Within r2SCAN+rVV10//rev-vdW-DF2, the elementary step *H2O2 → 2 *OH on Mo(110) in the presence of 1.7 preadsorbed C6H6 species per nm² (1.75 nm² cell) (remark: the same calculation in rev-vdW-DF2 missed its lab check on clean surfaces' barriers; no saddle, as the path falls straight to the products; a reactant or product has no intact minimum) is found to have an energy of the proposed path's top above the separately adsorbed products of 5.46 eV and an energy of the proposed path's top relative to the gas-phase reactant of -1.02 eV.

Within rev-vdW-DF2, the reaction IrF* → Ir* + F* on Al/Ir-terminated IrAl(110) precovered with 15.6 Al per nm² (1.02 nm² cell) (remark: this method missed its lab check on clean surfaces' barriers; the surface itself rearranges; no saddle, as the path falls straight to the products) is found to have an energy of the proposed path's top above the separately adsorbed products of 0.98 eV.